DFT results

CoAu5 (P4/mmm) by SevenNet-l3i5 (machine-learned potential) → frequency of the lowest Γ-point optical mode (negative values denote imaginary frequencies) 35.71 cm^-1
Ti4SnC2Se (P-6m2, No. 187) by GGA-PBEsol → frequency of the lowest Γ-point optical mode (negative values denote imaginary frequencies) 81.63 cm^-1
Cd3ZnS2Te2 (P3m1, No. 156) by Stillinger-Weber (force field) → frequency of the lowest Γ-point optical mode (negative values denote imaginary frequencies) 44.00 cm^-1
Ba2PdCuP2 (P-6m2, No. 187) by SevenNet-0 (machine-learned potential) → frequency of the lowest Γ-point optical mode (negative values denote imaginary frequencies) 51.23 cm^-1